Computed values

Q: What does rev-vdW-DF2 give for the sublimation 1/2 Ag2(C10H19N2)2(s) → AgC10H19N2(g) (C10H19N2 has SMILES CC(C)(C)N=C1CCC(C)(C)[N-]1) (molecular crystal, space group P21/c, 2 formula units per primitive cell) (remark: this method missed its lab check on differences between like compounds; probably too high, as the crystal has no thermal expansion or disorder; a very soft mode may overstate the entropy and pressure)?
A: The sublimation entropy at 298 K and 1 bar is 236 J/(mol K).